a 5-layer stack of BN in Ab Bc Ab Ba Ab stacking (stacking sequence read from the bottom up, capital letters denote anions) was studied in HSE06 on r²SCAN+rVV10 geometries (remark: not checked against measurements), where its CBM energy at the M point referenced to the top-surface vacuum level equals -1.001 eV, its contribution of layer 1 from the bottom to the conduction band minimum equals 2 %, its contribution of layer 2 from the bottom to the conduction band minimum equals 23 %, its contribution of layer 3 from the bottom to the conduction band minimum equals 33 %, its contribution of layer 4 from the bottom to the conduction band minimum equals 32 % and its contribution of layer 5 from the bottom to the conduction band minimum equals 10 %.

Within r²SCAN+rVV10, 5-layer MoS2 with AbA BaB AcA BaB AbA stacking (stacking sequence read from the bottom up, capital letters denote anions) (remark: not checked against measurements) is found to have an E_CBM at wave vector 0.53 × ΓK w.r.t. the vacuum above the top surface of -4.387 eV, a contribution of layer 1 from the bottom to the conduction band minimum of 12 %, a contribution of layer 2 from the bottom to the conduction band minimum of 27 %, a contribution of layer 3 from the bottom to the conduction band minimum of 22 %, a contribution of layer 4 from the bottom to the conduction band minimum of 27 % and a contribution of layer 5 from the bottom to the conduction band minimum of 12 %.

Within rev-vdW-DF2 with spin-orbit coupling, a 5-layer stack of WS2 in AbA CaC AcA BaB AbA stacking (sites lettered from the bottom, anions in capitals) (remark: not checked against measurements) is found to have an E_CBM at wave vector 0.53 × ΓK w.r.t. the vacuum above the top surface of -4.337 eV, a contribution of layer 1 from the bottom to the conduction band minimum of 1 %, a contribution of layer 2 from the bottom to the conduction band minimum of 7 %, a contribution of layer 3 from the bottom to the conduction band minimum of 31 %, a contribution of layer 4 from the bottom to the conduction band minimum of 50 % and a contribution of layer 5 from the bottom to the conduction band minimum of 11 %.

Within r²SCAN+rVV10, a 5-layer stack of GaSe in AbbA BccB AbbA BccB AbbA stacking (stacking sequence read from the bottom up, capital letters denote anions) (remark: not checked against measurements) is found to have an energy of the conduction band bottom at the zone centre with the top-side vacuum level set to zero of -3.795 eV, a contribution of layer 1 from the bottom to the conduction band minimum of 13 %, a contribution of layer 2 from the bottom to the conduction band minimum of 23 %, a contribution of layer 3 from the bottom to the conduction band minimum of 27 %, a contribution of layer 4 from the bottom to the conduction band minimum of 23 % and a contribution of layer 5 from the bottom to the conduction band minimum of 13 %.

Within HSE06 on r²SCAN+rVV10 geometries, a 5-layer stack of WSe2 in AbA BcB CbC BaB AcA stacking (stacking sequence read from the bottom up, capital letters denote anions) (remark: not checked against measurements) is found to have an E_CBM at wave vector 0.53 × ΓK w.r.t. the vacuum above the top surface of -3.692 eV, a contribution of layer 1 from the bottom to the conduction band minimum of 15 %, a contribution of layer 2 from the bottom to the conduction band minimum of 34 %, a contribution of layer 3 from the bottom to the conduction band minimum of 35 %, a contribution of layer 4 from the bottom to the conduction band minimum of 14 % and a contribution of layer 5 from the bottom to the conduction band minimum of 3 %.

Within HSE06 on r²SCAN+rVV10 geometries, a 5-layer stack of InSe in AbbA CaaC AbbA CaaC AbbA stacking (stacking sequence read from the bottom up, capital letters denote anions) (remark: not checked against measurements) is found to have an energy of the conduction band bottom at the zone centre with the top-side vacuum level set to zero of -4.448 eV, a contribution of layer 1 from the bottom to the conduction band minimum of 13 %, a contribution of layer 2 from the bottom to the conduction band minimum of 23 %, a contribution of layer 3 from the bottom to the conduction band minimum of 28 %, a contribution of layer 4 from the bottom to the conduction band minimum of 23 % and a contribution of layer 5 from the bottom to the conduction band minimum of 13 %.

a 5-layer stack of GaS in AbbA BccB AbbA BccB AbbA stacking (stacking sequence read from the bottom up, capital letters denote anions) was studied in rev-vdW-DF2 with spin-orbit coupling (remark: not checked against measurements), where its energy of the conduction band bottom at the zone centre with the top-side vacuum level set to zero equals -4.181 eV, its contribution of layer 1 from the bottom to the conduction band minimum equals 14 %, its contribution of layer 2 from the bottom to the conduction band minimum equals 23 %, its contribution of layer 3 from the bottom to the conduction band minimum equals 27 %, its contribution of layer 4 from the bottom to the conduction band minimum equals 23 % and its contribution of layer 5 from the bottom to the conduction band minimum equals 14 %.

a 5-layer stack of H-MoTe2 in AbA BcB AbA BcB AbA stacking (sites lettered from the bottom, anions in capitals) was studied in r²SCAN+rVV10 (remark: not checked against measurements), where its E_CBM at wave vector 0.60 × ΓK w.r.t. the vacuum above the top surface equals -3.957 eV, its contribution of layer 1 from the bottom to the conduction band minimum equals 9 %, its contribution of layer 2 from the bottom to the conduction band minimum equals 22 %, its contribution of layer 3 from the bottom to the conduction band minimum equals 38 %, its contribution of layer 4 from the bottom to the conduction band minimum equals 22 % and its contribution of layer 5 from the bottom to the conduction band minimum equals 9 %.